First-principles data

F-43m 3C-SiC with Se impurities filling 3.12% of the Si sites (N_Se = 1.5×10²¹ cm⁻³), r2SCAN cell size and shape kept as before doping, periodically spaced neutral dopants, local point group -43m
functional: r²SCAN
remark: not checked against measurements; another form is close in energy, and other methods may prefer it
average Se nearest-neighbor distance: 1.963 angstrom
off-centre displacement of selenium: 0.00 angstrom
average first-shell distance around the replaced atom in the undoped lattice: 1.887 angstrom
average linear lattice strain if the cell were allowed to relax: 0.156 %
lattice strain Δa/a_0 normalised by the number of dopant atoms per unit volume: 1.03 Å³
computed lattice-strain contribution to the doping-induced band gap change: 0.003 eV